First-principles data

| crystal | case | theory | result |
|---|---|---|---|
| [Ta(C2H4NO2)(OH)4] species in an aqueous medium | distorted octahedral, singlet, ligand bound by 1 O on N and 1 carbonyl O, protonated at amide N; ligand, in any protonation state: acetohydroxamate | ωB97M-V/SMD//B3LYP-D4 with no outer waters | Ta charge in Knizia's intrinsic atomic orbital scheme 1.98 e; intrinsic atomic orbital charge on the acetohydroxamate ligand -0.34 e; mean IAO fragment charge per hydroxido ligand -0.41 e; max q_IAO(H) 0.424 e |
| aqueous [TaBr(OH)4(H2O)] | distorted octahedral, singlet | ωB97M-V/SMD//B3LYP-D4 with no outer waters | Ta charge in Knizia's intrinsic atomic orbital scheme 1.89 e; bromine ligand partial charge from intrinsic atomic orbital analysis -0.62 e; mean IAO fragment charge per hydroxido ligand -0.36 e; total IAO partial charge of the H₂O ligand 0.17 e; max q_IAO(H) 0.441 e |
| aqueous [Ta(O2)3(H2O)2]⁻ | distorted dodecahedral, singlet, ligand bound by 6 O; ligand, in any protonation state: peroxide | ωB97M-V/SMD//B3LYP-D4 with no outer waters | Ta charge in Knizia's intrinsic atomic orbital scheme 1.89 e; mean intrinsic atomic orbital (IAO) charge per O2 ligand -1.09 e; average IAO charge per water ligand 0.19 e; max q_IAO(H) 0.446 e |
| [TaOF4(OH)]²⁻(aq) | geometry: octahedral, multiplicity: 1 | ωB97M-V/SMD//B3LYP-D4 with no outer waters | Ta charge in Knizia's intrinsic atomic orbital scheme 2.00 e; mean IAO partial charge on the F ligands -0.64 e; net charge of the coordinated OH group in the intrinsic atomic orbital basis -0.51 e; intrinsic atomic orbital (IAO) partial charge of the oxo ligand -0.92 e; max q_IAO(H) 0.390 e |
| aqueous [Ta(NO3)(OH)4(H2O)] | distorted octahedral, singlet, ligand bound by 1 O; ligand, in any protonation state: nitrate | ωB97M-V/SMD//B3LYP-D4 with no outer waters | Ta charge in Knizia's intrinsic atomic orbital scheme 2.00 e; intrinsic atomic orbital (IAO) charge of the NO3 ligand -0.72 e; mean IAO fragment charge per hydroxido ligand -0.36 e; total IAO partial charge of the H₂O ligand 0.15 e; max q_IAO(H) 0.438 e |